DD-PBE0 on HSE06 geometries predicts that As on Si's site next to P on Si's site in alpha-quartz SiO2 (P3221) (charge +1, spin 1/2, about C1 symmetry, nucleus: O with 1 P at 1.53 Å and 1 Si at 1.66 Å, 4.32 Å from the atom with the most spin) (remark: this charge is never the stable one) has an isotropic hyperfine interaction with the oxygen-17 nucleus of -8.34 MHz, an axial component of the ¹⁷O hyperfine tensor, (A∥ − A_iso)/2 of -3.06 MHz, a ¹⁷O nuclear quadrupole coupling e²Qq/h of -7.31 MHz and a Voronoi spin population of the atom of 0.016 electrons.
PBEsol on HSE06 geometries predicts that Fe on Hf's site in monoclinic HfO2 (P21/c) (charge +1, spin 5/2, about C1 symmetry, nucleus: O with 1 Fe at 2.21 Å and 2 Hf at 2.21 to 2.25 Å, 2.21 Å from the atom with the most spin) (remark: not a gapped ground state in this method) has an isotropic hyperfine interaction with the oxygen-17 nucleus of -14.7 MHz, an axial component of the ¹⁷O hyperfine tensor, (A∥ − A_iso)/2 of -16.2 MHz, a ¹⁷O nuclear quadrupole coupling e²Qq/h of -8.84 MHz and a Voronoi spin population of the atom of 0.718 electrons.
DD-PBE0 on HSE06 geometries gives Si_Hf in ordered Hf₀.₅Zr₀.₅O₂ (Pc) (polar orthorhombic phase, Hf and Zr in alternate (001) planes, charge +1, spin 1/2, about C1 symmetry, nucleus: O with 2 Hf at 2.08 to 2.16 Å, 1 Zr at 2.21 Å and 1 O at 2.31 Å, 2.31 Å from the atom with the most spin) an isotropic hyperfine interaction with the oxygen-17 nucleus of -46.1 MHz, an axial component of the ¹⁷O hyperfine tensor, (A∥ − A_iso)/2 of -44.9 MHz, a ¹⁷O nuclear quadrupole coupling e²Qq/h of -3.12 MHz and a Voronoi spin population of the atom of 0.271 electrons.
DFT-HSE06 gives the Zn_Ga-Zn_Ga complex in InGaZnO₄ (IGZO) (P2/m) (Ga and Zn ordered in rows, charge 0, spin 1, about C2h symmetry, nucleus: O with 1 Zn at 1.93 Å and 3 In at 2.17 to 2.20 Å, 2.92 Å from the atom with the most spin, mean of 2 alike) an isotropic hyperfine interaction with the oxygen-17 nucleus of -3.45 MHz, an axial component of the ¹⁷O hyperfine tensor, (A∥ − A_iso)/2 of -3.49 MHz, a ¹⁷O nuclear quadrupole coupling e²Qq/h of -1.00 MHz, an asymmetry parameter η of 0.39, a Voronoi spin population of the atom of 0.041 electrons and a PAW-sphere s spin population of the atom of 0.001 electrons.
r²SCAN on HSE06 geometries predicts that the Cu_Zn-Hᵢ complex in wurtzite zinc(II) oxide (P6₃mc) (charge +1, spin 1/2, about Cs symmetry, nucleus: O with 4 Zn at 1.97 to 1.98 Å, 5.14 Å from the atom with the most spin) (remark: in a test radical the isotropic part was over 25% off the all-electron value) has an isotropic hyperfine interaction with the oxygen-17 nucleus of -2.37 MHz and an axial component of the ¹⁷O hyperfine tensor, (A∥ − A_iso)/2 of -1.54 MHz.
DFT-HSE06 predicts that the Si_In-Oᵢ complex in bixbyite indium sesquioxide (Ia3̄) (charge 0, spin 1/2, on the In site with 6 O at a mean 2.19 Å, about C1 symmetry, nucleus: O with 1 Si at 1.62 Å and 1 In at 2.47 Å, part of the defect, 2.09 Å from the atom with the most spin) (remark: this charge is never the stable one) has an isotropic hyperfine interaction with the oxygen-17 nucleus of -134 MHz, an axial component of the ¹⁷O hyperfine tensor, (A∥ − A_iso)/2 of -46.2 MHz, a Voronoi spin population of the atom of 0.276 electrons, a PAW-sphere s spin population of the atom of 0.018 electrons and an atomic p spin population ρp (PAW sphere) of 0.242 electrons.
PBEsol on HSE06 geometries gives Vac_O in hexagonal germanium oxide (charge +1, spin 1/2, about C1 symmetry, nucleus: O with 2 Ge at 1.74 to 1.75 Å, 3.33 Å from the atom with the most spin) (remark: this charge is never the stable one) an isotropic hyperfine interaction with the oxygen-17 nucleus of -7.85 MHz, an axial component of the ¹⁷O hyperfine tensor, (A∥ − A_iso)/2 of -0.80 MHz, a ¹⁷O nuclear quadrupole coupling e²Qq/h of -7.27 MHz and a Voronoi spin population of the atom of 0.013 electrons.
DFT-HSE06 gives interstitial N in beta-Ga2O3 (C2/m) (charge +2, spin 1/2, about C1 symmetry, nucleus: O with 1 N at 1.35 Å and 2 Ga at 2.00 to 2.21 Å, 1.35 Å from the atom with the most spin) an isotropic hyperfine interaction with the oxygen-17 nucleus of -20.7 MHz, an axial component of the ¹⁷O hyperfine tensor, (A∥ − A_iso)/2 of -26.2 MHz, a ¹⁷O nuclear quadrupole coupling e²Qq/h of -12.1 MHz, an asymmetry parameter η of 0.35, a Voronoi spin population of the atom of 0.138 electrons and a PAW-sphere s spin population of the atom of 0.003 electrons.
PBEsol on HSE06 geometries predicts that the Ge_Al-Vac_O complex in α-aluminium oxide (charge -2, spin 1/2, about C1 symmetry, nucleus: O with 4 Al at 1.84 to 2.19 Å, 3.3 Å from the atom with the most spin) has an isotropic hyperfine interaction with the oxygen-17 nucleus of -45.7 MHz, an axial component of the ¹⁷O hyperfine tensor, (A∥ − A_iso)/2 of -4.59 MHz, a ¹⁷O nuclear quadrupole coupling e²Qq/h of 2.12 MHz and a Voronoi spin population of the atom of 0.043 electrons.
PBEsol on HSE06 geometries predicts that Fe on Ti's site in rutile TiO2 (P42/mnm) (charge -2, spin 2, about D2h symmetry, nucleus: O with 2 Ti at 1.88 Å and 1 Fe at 2.04 Å, 2.04 Å from the atom with the most spin, mean of 2 alike) has an isotropic hyperfine interaction with the oxygen-17 nucleus of -10.6 MHz, an axial component of the ¹⁷O hyperfine tensor, (A∥ − A_iso)/2 of -0.93 MHz, a ¹⁷O nuclear quadrupole coupling e²Qq/h of -1.90 MHz and a Voronoi spin population of the atom of 0.058 electrons.
PBEsol on HSE06 geometries predicts that As_Zr in baddeleyite (zirconium oxide) (charge 0, spin 1/2, about C1 symmetry, nucleus: O with 1 As at 2.15 Å and 3 Zr at 2.18 to 2.33 Å, 2.15 Å from the atom with the most spin) (remark: this charge is never the stable one) has an isotropic hyperfine interaction with the oxygen-17 nucleus of -42.7 MHz, an axial component of the ¹⁷O hyperfine tensor, (A∥ − A_iso)/2 of -23.8 MHz, a ¹⁷O nuclear quadrupole coupling e²Qq/h of -3.50 MHz and a Voronoi spin population of the atom of 0.159 electrons.